Formula & Symmetry & System & Theory & Remark & Result \\
\hline
B3 BeSe & - & C_{Se} center, 1/27 substitution & DFT (LDA) & doubtful & total spin magnetic moment of the cell 0.000 μ_B \\
Co2RuLa & R3m & Ba_{La} center, 1/8 substitution & DFT (r2SCAN) & doubtful: it includes the strain energy of another functional's geometry & ΔE_sub 1.29 eV \\
Cr4Mo & I4/m & - & r²SCAN+rVV10 & - & electronic DOS in a window of about ±0.2 eV centered on the Fermi energy 0.659 states/eV per atom \\
InGa2As3 & Pmm2 & neutral Ga vacancy (site 3 of 3), 24-atom cell, from the pure elements & PET-MAD-S 1.6+D3(BJ) (machine-learned potential) & - & energy of formation 3.63 eV \\
Si2GeSn & Ama2 & - & DFT (r2SCAN) & - & B0 68 GPa \\
AlNi4Y2Ge3 & P-4m2 & - & hybrid DFT (HSE06) & - & volume 15.8 Å³/atom \\
Al9Hf2Sc & P4/mmm & neutral V_{Al} center (site 4 of 4), periodic cell with 24 atoms & DFT (r2SCAN) & - & electronic DOS in a window of about ±0.4 eV centered on the Fermi energy 0.341 states/eV per atom \\
Cu2Ag5(11-20) surface & R-3m & 7.0 Å thick film & DFT (PBEsol) & - & work function φ 4.37 eV \\